| crystal | space group | case | functional | surface energy per unit area [J m-2] |
|---|---|---|---|---|
| BaAl4O7 | C2/c | (001) surface, ending in O over O and Al2O | DFT-r2SCAN | 1.27 |